With r2SCAN, we obtain for an O atom (bonded to 2 In and 2 Zn; 3.59 Å from the defect) at an O vacancy (charge 0; the missing O was bonded to 3 In and 1 Zn; nearest metals In at 2.2 Å, In at 2.3 Å, Zn at 2.4 Å, Zn at 3.2 Å and Zn at 3.2 Å) in amorphous In-Ga-Zn oxide (In:Ga:Zn = 2:1:3) (remark: not checked against measurements; a learned potential made the glass; it may ionize in a larger cell; includes a lasting rearrangement of the glass; with the core hole its sign may differ) an initial-state O 1s binding-energy shift (relative to its element's mean in the defect-free film) of 0.31 eV and an initial-state O 1s binding-energy shift (relative to the same atom without the defect) of 0.32 eV.